Calculated properties

- NbMoSn$_{2}$ intermetallic [Cmmm, orthorhombic]: r²SCAN ΔE$_{f}$ -0.03 eV atom⁻¹
- aluminum hafnium vanadium oxide (AlHfVO$_{6}$) [Pna2$_{1}$, orthorhombic]: r²SCAN+rVV10 ΔE$_{f}$ -3.21 eV atom⁻¹